Computed values

crystal	system	functional	remark	result
bare (110) face of molybdenum	reaction SiMe3(NHSiMe3) → C6H18NSi2* + H* (by C-H scission; SiMe3(NHSiMe3) = hexamethyldisilazane), 1.12 nm² supercell	r2SCAN+rVV10	-	Bader charge of the reacting Mo atom at the transition state 0.22 e; Bader charge of the reacting C atom at the transition state -1.01 e; Bader charge of the reacting H atom at the transition state -0.14 e
bare (110) face of tungsten	reaction MoOCl4 → MoOCl3* + Cl* at a full inhibitor layer of (dimethylamino)trimethylsilane (bound by SiMe3(NMe2) → SiC5H14N* + ½ H2; 2.0 per nm²), 1.48 nm² supercell	r2SCAN+rVV10	the inhibitors move aside, over an unknown barrier	Bader charge of the reacting Mo atom at the transition state 1.24 e; Bader charge of the reacting Cl atom at the transition state -0.63 e